First-principles data

Formula, Case, Functional, Remark, Zinc-67 quadrupolar coupling C_Q [MHz]
glassy InGaZnO4, "Zn atom (bonded to 4 O; 3.83 Å from the defect) at an O vacancy (charge +2; the missing O was bonded to 1 In, 1 Ga and 2 Zn; nearest metals Zn at 1.9 Å, Ga at 2.1 Å, Zn at 2.5 Å, In at 3.0 Å and Ga at 3.1 Å)", LAK on r2SCAN geometries, such values missed their lab check; a learned potential made the glass, 21.7